Simulation summary

According to r²SCAN, PbTiF6 (Fm-3m) has a volume of 20.2 Å³/atom.

According to MACE-MPA-0 (machine-learned potential), KCsS (R-3m, No. 166) has a volume of 40.9 Å³/atom.

According to vdW-DF3-opt2, CaCd7O8 (P3m1) has a volume of 16.6 Å³/atom.

At the HSE level, SnPbS2 (P-3m1) shows a volume of 26.0 Å³/atom.

At the GGA-PBEsol level, WVZr2 (R-3m, No. 166) shows a volume of 18.1 Å³/atom.

At the r²SCAN+D3(BJ) level, ZrTe2 (R-3m, No. 166) (uniaxial [11-20] strain of +1.2%) shows a volume of 32.2 Å³/atom.

According to vdW-DF3-opt1, InBPSb (R3m) (-1% uniaxial strain along [0001]) has a volume of 21.7 Å³/atom.

According to r²SCAN, C4SiGe5 (Cm) has a volume of 13.5 Å³/atom.

According to HSE, Ag2CdGeS4 (I-42m) (-1% uniaxial strain along [100]) has a volume of 23.2 Å³/atom.

At the PET-MAD-S 1.6 (machine-learned potential) level, Zn3Pb2S3Te2 (R3m, No. 160) shows a volume of 28.4 Å³/atom.

According to BEEF-vdW, GaIrNbLi (F-43m, No. 216) has a volume of 14.7 Å³/atom.

According to r²SCAN+SOC, AgSi (Immm) has a volume of 17.8 Å³/atom.